DFT results

formula & space group & case & functional & remark & result \\
\hline
rhombohedral barium aluminum titanium oxide BaAl$_2$TiO$_6$ & R$\bar{3}$, no. 148 & - & rigid-ion Morse (force field) & without LO-TO splitting & highest Γ-point phonon frequency 793 cm-1 \\
Bi4Se3 & R-3m & on the lattice of Bi4Te3 & PBEsol & - & calculated band-gap energy 0.00 eV \\